compound  space group  method  cell volume per atom [Å³/atom]
CuAs2  C2/c  DFT (r2SCAN)  18.8
Ga2BeSiN4  No. 121  DFT (r2SCAN)  9.8